Computed values

r²SCAN predicts that Ba$_{7}$Ru$_{4}$O$_{15}$Br$_{2}$ [R-3m, no. 166] has a mass density of 5.67 g/cm³, an energy above the convex hull of competing phases of -4 meV per atom, a cohesive energy (E$_{coh}$) of 5.27 eV atom⁻¹ and a DOS at the Fermi level of 0.08 per eV per atom. r²SCAN+rVV10 gives BaCu$_{6}$SiP [P4mm, no. 99] a mass density of 6.63 g/cm³, an energy above the convex hull of competing phases of 92 meV per atom, a cohesive energy (E$_{coh}$) of 4.18 eV atom⁻¹ and a DOS at the Fermi level of 0.29 per eV per atom. r²SCAN predicts that intermetallic Au$_{4}$InBi [F-43m, no. 216] has a mass density of 14.70 g/cm³, an energy above the convex hull of competing phases of 81 meV per atom, a cohesive energy (E$_{coh}$) of 3.08 eV atom⁻¹ and a DOS at the Fermi level of 0.32 per eV per atom. r²SCAN predicts that intermetallic Pt$_{2}$ZnAl [Fm-3m, no. 225] has a mass density of 14.05 g/cm³, an energy above the convex hull of competing phases of 63 meV per atom, a cohesive energy (E$_{coh}$) of 4.91 eV atom⁻¹ and a DOS at the Fermi level of 0.38 per eV per atom. r²SCAN predicts that Al2HfO4Cl2 [I4/mmm] has a mass density of 4.36 g/cm³, an energy above the convex hull of competing phases of 158 meV per atom and a cohesive energy (E$_{coh}$) of 5.96 eV atom⁻¹. r²SCAN predicts that CdS$_{2}$O$_{7}$ (cadmium disulfate) [C2, no. 5] has a mass density of 3.42 g/cm³, an energy above the convex hull of competing phases of 16 meV per atom and a cohesive energy (E$_{coh}$) of 4.09 eV atom⁻¹. r²SCAN+U gives thallium vanadium chloride (TlVCl$_{3}$) [P6$_{3}$/mmc, no. 194] a mass density of 4.74 g/cm³ and an energy above the convex hull of competing phases of -23 meV per atom. r²SCAN gives LiCoCrO4 [P41] a mass density of 4.65 g/cm³, a cohesive energy (E$_{coh}$) of 4.94 eV atom⁻¹ and a DOS at the Fermi level of 0.201 per eV per atom. PBE predicts that CrO2H [Pnnm] has a mass density of 4.53 g/cm³, an energy above the convex hull of competing phases of 31 meV per atom and a cohesive energy (E$_{coh}$) of 4.76 eV atom⁻¹. Experimentally, it has a density of 4.574 g/cm³ (guyanaite, calculated from X-ray cell). r²SCAN gives pyrochlore yttrium hafnate [Fd-3m, no. 227] a mass density of 7.51 g/cm³, an energy above the convex hull of competing phases of 34 meV per atom and a cohesive energy (E$_{coh}$) of 7.55 eV atom⁻¹. PBEsol predicts that Tl2HgF8 [Cm] has a mass density of 8.88 g/cm³. PBEsol predicts that RbPbF3 [R3c] has a mass density of 5.63 g/cm³. r²SCAN+rVV10 predicts that potassium silver palladium chloride (K$_{2}$AgPdCl$_{6}$) [Fm-3m, no. 225] has a mass density of 3.42 g/cm³, an energy above the convex hull of competing phases of 8 meV per atom, a cohesive energy (E$_{coh}$) of 3.10 eV atom⁻¹ and a DOS at the Fermi level of 0.20 per eV per atom. PBE predicts that lanthanum iridium boride (La$_{2}$Ir$_{8}$B$_{7}$) [P1, no. 1] has a mass density of 13.43 g/cm³, an energy above the convex hull of competing phases of 47 meV per atom, a cohesive energy (E$_{coh}$) of 7.05 eV atom⁻¹ and a DOS at the Fermi level of 0.51 per eV per atom. r²SCAN gives sodium iron sulfide (Na$_{8}$Fe$_{3}$S$_{8}$) [C2, no. 5] a mass density of 2.48 g/cm³, an energy above the convex hull of competing phases of 15 meV per atom and a cohesive energy (E$_{coh}$) of 3.52 eV atom⁻¹. r²SCAN predicts that BaCu$_{2}$Cd(CN)$_{4}$ [P4/mmm, no. 123] has a mass density of 3.34 g/cm³, a cohesive energy (E$_{coh}$) of 5.09 eV atom⁻¹ and a DOS at the Fermi level of 0.041 per eV per atom. r²SCAN+rVV10 predicts that lutetium bismuth selenide (LuBiSe$_{3}$) [P2$_{1}$/m, no. 11] has a mass density of 7.16 g/cm³, an energy above the convex hull of competing phases of 20 meV per atom and a cohesive energy (E$_{coh}$) of 4.29 eV atom⁻¹. r²SCAN predicts that hafnium nickel ruthenium boride (Hf$_{3}$Ni$_{2}$Ru$_{3}$B$_{2}$) [P2/m, no. 10] has a mass density of 12.24 g/cm³, a cohesive energy (E$_{coh}$) of 6.67 eV atom⁻¹ and a DOS at the Fermi level of 0.36 per eV per atom. r²SCAN+rVV10 predicts that CaMgP$_{2}$Se$_{6}$ [R3, no. 146] has a mass density of 3.92 g/cm³, an energy above the convex hull of competing phases of 28 meV per atom and a cohesive energy (E$_{coh}$) of 3.60 eV atom⁻¹. r²SCAN+U gives CuV$_{2}$O$_{6}$ (copper metavanadate) [P-1, no. 2] a mass density of 3.93 g/cm³ and an energy above the convex hull of competing phases of -22 meV per atom. r²SCAN predicts that yttrium ruthenium silicide (YRu$_{2}$Si$_{2}$) [I4/mmm, no. 139] has a mass density of 6.97 g/cm³, an energy above the convex hull of competing phases of -171 meV per atom, a cohesive energy (E$_{coh}$) of 6.18 eV atom⁻¹ and a DOS at the Fermi level of 0.42 per eV per atom. PBE gives cesium thallium chloride (CsTl$_{2}$Cl$_{3}$) [P-3m1, no. 164] a mass density of 5.37 g/cm³, an energy above the convex hull of competing phases of 47 meV per atom and a cohesive energy (E$_{coh}$) of 2.83 eV atom⁻¹. PBE gives Ti$_{3}$Fe$_{3}$Si$_{2}$B [P-62m, no. 189] a mass density of 5.78 g/cm³, an energy above the convex hull of competing phases of 47 meV per atom, a cohesive energy (E$_{coh}$) of 5.82 eV atom⁻¹ and a DOS at the Fermi level of 0.27 per eV per atom. r²SCAN+D3 predicts that TaHS$_{2}$ [Cm, no. 8] has a mass density of 6.74 g/cm³ and an energy above the convex hull of competing phases of 58 meV per atom.